First-principles data

| Crystal | Space group | Case | Functional | Remark | Calculated band gap [eV] | measured |
|---|---|---|---|---|---|---|
| cubic perovskite lanthanum titanium trioxide | - | under 4 GPa | PBEsol+DMFT | - | 0.00 | LaTiO3 (phase not stated) at ambient pressure: band gap = 0.2 eV (antiferromagnetic insulating state, below 125 K) |
| Sn3Te4 | R-3m | on the lattice of Pt3Te4 | HSE12s | - | 0.00 | - |
| orthorhombic calcium orthostannate (Ca2SnO4) | Pbam, No. 55 | - | sX-LDA | - | 4.16 | band gap = 5.05 eV |
| monoclinic VSCl | C2/m, No. 12 | under uniaxial strain of -2.4% in the [010] direction, other dimensions fixed | DFT (LDA) | - | 0.00 | - |
| cubic HfAu3NaTe4 | P-43m, No. 215 | - | DD-PBE0 | - | 1.11 | - |
| orthorhombic MoV2O8 | Cmm2, No. 35 | +1.5% strain applied along the [100] axis | evGW0@PBEsol | doubtful: differences from other cells or methods may come from unequal k-meshes, smearings or other settings | 2.40 | - |
| monoclinic C2H3AuClN | P21/m, No. 11 | - | DFT (LDA) | - | 3.69 | - |
| triclinic C18H10F3NO6S4 | P-1, No. 2 | under 1 GPa | optPBE-vdW | - | 0.93 | - |